[r²SCAN on HSE06 geometries] anatase TiO₂ (I4₁/amd), Ni incorporated on the Ti sublattice, charge -1, spin 1/2, about D2d symmetry, nucleus: Ti with 6 O at 1.93 to 2.03 Å, 2.99 Å from the atom with the most spin, mean of 4 alike (remark: hardly checked against measurements for such a metal; in a test radical the isotropic part was over 25% off the all-electron value): isotropic part of the ⁴⁷Ti hyperfine tensor = 0.38 MHz, ⁴⁷Ti anisotropic hyperfine coupling b (A∥ = a + 2b) = -0.21 MHz